hybrid DFT (HSE06) run on Zr3Te (P4/mmm), P substituting for Te, 1 in 8 finished: N(E) within ~0.4 eV of E_F = 0.615 states/eV per atom